crystal & system & method & remark & Δz above the uppermost heavy atom of the adsorbate-free surface [angstrom] \\
\hline
clean RuAl(110) & C atom (bonded to 3 C and Ru; C-C 1.41 to 1.49 Å, C-Ru 2.28 Å) of intact adsorbed (2,4-dimethylpentadienyl)(ethylcyclopentadienyl)ruthenium, areal coverage of 1.00 per square nanometer & r²SCAN+rVV10 & partly dissociated, with a bond stretched by over 18% & 3.1 \\
bare Pt(111) & F atom (in F5W; bonded to W; F-W 1.87 Å) of the adsorbed product of the step WF6 → WF5* + F*, coverage 0.94 per nm² & r²SCAN+rVV10 & the program warned about the relaxation's electronic state; the product may have lower forms & 4.6 \\
bare GaN(10-10) & F atom (bonded to C; F-C 1.37 Å; one of 4 alike) of intact adsorbed hexafluorobutadiene, coverage 1.01 per nm² & r²SCAN+rVV10 & - & 1.9 \\
bare cubic TaN(100), distorted & Cl atom (bonded to Mo, and to Ta of the surface; Cl-Mo 2.52 Å, Cl-surface Ta 2.46 Å; one of 2 alike) of intact adsorbed MoCl5, coverage 0.65 per nm² & r²SCAN+rVV10 & the thin slab distorts; the surface is metastable, as it has a lower form; may be in another magnetic state & 1.8 \\